We ran HSE06 on a (100)-cut slab of BaAgSb (about 7 Å thick (on the ordered crystal's own axes), with Li for the outermost Ag) and found that its work function φ is 3.25 eV.